{"formula": "RuCl2(CO)3(ads) → RuCl2(CO)2(ads) + CO(ads) on Ru(0001)", "xc": "harmonic transition-state theory on r2SCAN+rVV10//rev-vdW-DF2", "remark": "the same calculation in rev-vdW-DF2 missed its lab check on barriers; it probably has a faster way to split; further bonds break past the saddle", "200 °C forward rate constant, log10(k/s⁻¹)": 11.0, "300 °C forward rate constant, log10(k/s⁻¹)": 11.3, "400 °C forward rate constant, log10(k/s⁻¹)": 11.5, "log10 of the site-normalized backward rate constant in s⁻¹ at unit coverages, 300 °C": 5.2, "log10 of the fraction of gas-phase collisions with the surface that lead to reaction at 300 °C": 0.0}
{"formula": "Si(100)-(2×1), with one H on each dimer atom", "case": "reaction Si-H* + GeCl4 → Si-GeCl3* + HCl, 1.18 nm² cell", "xc": "r2SCAN+rVV10", "remark": "other bonds change too", "Ge-Si distance of the bond formed in the reaction, in the product geometry [angstrom]": 2.39}
{"formula": "gas-phase dissociative electron attachment e⁻ + MoF5(SMe) → MoF4(SMe)⁻ + F", "xc": "r2SCAN-D4//ωB97X-D3(BJ)", "remark": "not checked against measurements", "thermochemical onset at 0 K [eV]": 1.11}
{"formula": "disilicon dinitride oxide (Si2N2O)", "sg": "Cmc21", "case": "Vac_O, charge +2, atom: N with 3 Si at 1.64 to 1.77 Å, 2.7 Å from the defect", "xc": "HSE06 ΔSCF on r2SCAN geometries", "remark": "such values missed their lab check", "N 1s core-level shift relative to the perfect crystal [eV]": 2.05}
{"formula": "Ge–O scission in SiGe oxide by F⁻(aq) (cluster model: GeF3-OSiH3)", "case": "with 3 extra explicit water molecules and 1 M etchant, via an associative route other than the lowest route identified", "xc": "ωB97M-V/C-PCM//B3LYP-D4", "remark": "this method missed its lab check; rough, as a constrained structure stands in for a saddle", "Δ‡G at 25 °C (greatest increase from the reactants or any preceding local minimum) [kJ mol⁻¹]": 47.8}
{"formula": "Al3Ir", "sg": "P63/mmc", "case": "randomly placed Al atoms on Ir sites, 25% of Ir sites, equivalent to 6.2 per 100 total lattice sites", "xc": "PBEsol", "remark": "the perfect host distorts too; the lattice partly rebuilt itself on relaxing; a cell changed shape, which a film might not allow", "shortest Ir–Ir distance [angstrom]": 4.00, "closest Ir···Al contact [angstrom]": 2.43, "shortest Al–Al distance [angstrom]": 2.51}
{"formula": "bare monoclinic HfO2(-111)", "case": "ordered monolayer of the phosphonic acid C11H26NO3P (R-PO(OH)2 → RPO3H* + H*, R = 11-aminoundecyl, H* on a surface anion), 4.58 molecules per nm², 2 per cell", "xc": "rev-vdW-DF2", "remark": "this kind of calculation missed its lab check; a proton has passed between the heads, so the equation gives their average form", "monolayer thickness d between the uppermost atoms of the uncoated substrate and of the molecules, neglecting H [angstrom]": 14.8}
{"formula": "abstraction reaction MoOCl3 + SiH3 → MoOCl2 + SiH3Cl in the gas phase", "xc": "PBE0-D3(BJ)//ωB97X-D3(BJ)", "remark": "the same calculation in ωB97M-V missed its lab check on transition metals' reaction enthalpies", "enthalpy of reaction at 298 K [kJ mol⁻¹]": -120.7}